{"formula": "fluorite-type F2Mg", "xc": "hybrid DFT (HSE06)", "net magnetization [μ_B/atom]": 0.00}
{"formula": "IrLi3", "sg": "P6/mmm, No. 191", "xc": "DFT (r2SCAN)", "net magnetization [μ_B/atom]": 0.00}
{"formula": "AuBa2H4", "sg": "I4/mmm, No. 139", "xc": "DFT (r2SCAN)", "net magnetization [μ_B/atom]": 0.00}
{"formula": "CFKO3Zn", "sg": "P-6, No. 174", "xc": "DFT (r2SCAN)", "net magnetization [μ_B/atom]": 0.00}